Calculated properties

Calculations on Ba<sub>6</sub>RhP<sub>2</sub>Br<sub>3</sub> in #12 with r²SCAN+rVV10 yield an energy separation between the two highest valence bands of 0.01 eV. Calculations on MgCdS<sub>2</sub> in #141 with r2SCAN yield an energy separation between the two highest valence bands of 0.00 eV.